Compound  Space group  System  Functional  Calculated band gap E_g [eV]  experiment
SbSeS  Cm, no. 8  -  HSE06+D3(BJ)  1.45  -
L21 InLaAg₂  -  -  hybrid DFT (HSE06)  0.00  -
Li3PSe3S  Cm  -  BEEF-vdW  2.03  -
tetragonal barium molybdate  -  +1.6% uniaxial strain along [100]  DFT-PBEsol  4.02  unstrained BaMoO4 (scheelite, I41/a): optical gap 4.47 eV (powder, ball-milled 30 min at 850 rpm, crystallite size 27 nm, UV-Vis absorption)